Computed values

Q: What does r2SCAN+rVV10 give for polar orthorhombic (Pca21) HfO2 with La on 6.25% of the cation sites and compensating vacancies on 1.56% of the O sites ((111) film at -3% biaxial strain, one quasi-random Hf30La2O63 cell, lowest unconstrained path found for polarization reversal in 32 formula units)?
A: The volume per cation at the transition state is 32.79 Å^3 and the calculated energy band gap (at the transition state) is 3.8 eV.

Task: estimate the RPBE result for Mn ad-cluster of 4 atoms on Ag(111) (lowest-energy structure found, unreacted with the surface) (remark: the same calculation in r2SCAN+rVV10 missed its lab check).
Answer: cluster binding energy per atom vs. separated adatoms on the surface (positive = bound) 0.48 eV, energy required to detach a single atom from the cluster onto the bare surface as an isolated adatom 0.75 eV, E_bind per atom, free-atom reference (positive = stable) 1.89 eV and energy required to break up into separate 2- and 2-atom clusters on the surface 1.26 eV